We ran r²SCAN+rVV10 on the reaction [C5H9O2]* + Mo(CO)6 → [C5H9O2]Mo(CO)5* + CO at a full inhibitor layer of pivalic acid (bound by tBuCOOH + OH* → C5H9O2* + H2O; 2.8 per nm²) on amorphous SiO2 with 4.1 OH per nm² (1.45 nm² cell) (remark: not checked against measurements; one patch of a glass that a learned potential made; the slab has a lower form) and found that its transition-state energy (relative to the separated reactants) is 0.92 eV, its activation barrier (from the adsorbed state) is 1.47 eV, its reaction energy (from the separated reactants to the adsorbed products) is 0.60 eV and its reaction energy (from the separated reactants to the separated products) is 0.55 eV.